Calculated properties

[DFT-r2SCAN] CoTa on an amorphous ZrO2 substrate (remark: a learned potential made the glass): Φm of the separated electrode = 4.097 eV, unrelaxed work of separation = 3.167 J/m^2
[r2SCAN+rVV10 with HSE06 band edges] SnO(001) on top of HgF2(100): VBO (film relative to the substrate) = 2.73 eV, CBO (film relative to the substrate) = 0.49 eV
[r2SCAN+rVV10] ZnV2O6(001)/trigonal SiO2(01-11) stack: shortest distance across the interface = 1.62 angstrom
[dielectric-dependent PBE0] amorphous Al0.8Sc0.2O1.09N0.27/GaN (remark: a learned potential made the glass): calculated insulator band gap = 5.662 eV
[r2SCAN+rVV10 with HSE06 band edges] film of TaGe2(0001) on TeO3(0001) (remark: this method failed a lab check: a barrier's change between two metals on one substrate): n-type Schottky barrier = -0.29 eV, p-type Schottky barrier = 3.43 eV
[r2SCAN+rVV10] ZnSe(100) on top of AlGaAs2(001) [zincblende (100)], coincidence cell 4 (remark: not checked against measurements): VBO (film relative to the substrate) = -0.31 eV, CBO (film relative to the substrate) = 0.10 eV
[DFT-r2SCAN] 4H-SiC(0001) covered by Gd3Si5: interfacial energy σ = 1.78 J/m^2
[r2SCAN+rVV10 with HSE06 band edges] MgSb2O6(001) on top of AgGaTe2(101): VBO (film relative to the substrate) = -2.13 eV, CBO (film relative to the substrate) = 0.08 eV
[r2SCAN+rVV10] RhTe(10-10)/Pd3B(010) stack: work per unit area to separate the interface into two free surfaces = 1.65 J/m^2, shortest distance across the interface = 2.54 angstrom, work function difference (film minus the substrate) = 0.39 eV
[HSE06+SOC] In0.6875Ga0.3125As0.5625P0.4375–InP heterointerface, (001) orientation, at the in-plane lattice constant of InP: CBO (second layer relative to the first layer) = 0.201 eV, VBO (first layer relative to the second layer) = 0.298 eV, calculated band gap Eg of the first layer = 0.884 eV, calculated band gap Eg of the second layer = 1.384 eV
[r2SCAN+rVV10 with HSE06 band edges] monolayer ZrNCl on Ru(11-20) (remark: this method failed a lab check: a barrier's change between two contacts, against spectra): n-type Schottky barrier = 0.009 eV, p-type Schottky barrier = 2.873 eV
[r2SCAN+rVV10 with HSE06 band edges] Cmcm CaAg(010) on Fm-3m ZrO2(111) (remark: this method failed a lab check: a barrier's change between two metals on one substrate): n-type Schottky barrier = 0.27 eV, p-type Schottky barrier = 4.73 eV
[r2SCAN+rVV10] RuTe2(111)/SnS(100) stack: work per unit area to separate the interface into two free surfaces = 0.49 J/m^2, shortest distance across the interface = 2.98 angstrom, interface dipole potential step ΔV = 0.61 eV
[DFT-r2SCAN] AlN(000-1) covered by PtTe: interfacial energy σ = 1.91 J/m^2
[r2SCAN+rVV10] R-3m SnSb2Te4(0001) on Pnma GeS(100): work per unit area to separate the interface into two free surfaces = 0.33 J/m^2, shortest distance across the interface = 3.63 angstrom, interface dipole potential step ΔV = -0.02 eV
[r2SCAN with HSE06 band edges] AlP(001) covered by TaSi2 (remark: this method failed a lab check: a barrier's change between two contacts on one III–V crystal; this method failed a lab check: a barrier's change between two nitrides or other such compounds on Si or Ge): n-type Schottky barrier = 0.78 eV, p-type Schottky barrier = 1.48 eV
[r2SCAN+rVV10] TiSi2(010) [Fddd]/WS2(0001) stack: shortest distance across the interface = 2.82 angstrom, interface dipole potential step ΔV = 0.17 eV
[r2SCAN+rVV10] Cu3Sn(100)/ScAlO3(001) stack: shortest distance across the interface = 2.02 angstrom, interface dipole potential step ΔV = 0.46 eV
[r2SCAN with HSE06 band edges] Ge(001) covered by La3Se4 (remark: this method failed its lab check): n-type Schottky barrier = 0.24 eV, p-type Schottky barrier = 0.41 eV
[r2SCAN with HSE06 band edges] AlGaN2(000-1) covered by YS (remark: this method failed its lab check): n-type Schottky barrier = 1.06 eV, p-type Schottky barrier = 3.13 eV
[r2SCAN with HSE06 band edges] PtIn2 on AlGaN2(0001) (remark: this method failed its lab check): n-type Schottky barrier = 1.76 eV, p-type Schottky barrier = 2.42 eV
[r2SCAN+rVV10 with HSE06 band edges] AgAlS2(101) on top of CrN(100): VBO (film relative to the substrate) = -0.67 eV, CBO (film relative to the substrate) = 0.90 eV
[r2SCAN+rVV10] ZnO(10-10)/6H SiC(0001)B stack: work per unit area to separate the interface into two free surfaces = 3.60 J/m^2, shortest distance across the interface = 1.66 angstrom, interface dipole potential step ΔV = -0.79 eV
[DFT-r2SCAN] Zr2Ni on AlGaSb2(001): interfacial energy σ = -0.01 J/m^2